First-principles data

With ωB97X, we obtain for Ag3Al2GaO6 [C2/m] (remark: doubtful: it includes the strain energy of another functional's geometry) an E$_{mix}$ (ref. AgAlO$_2$ and AgGaO$_2$, both R-3m) of 4.348 meV per atom.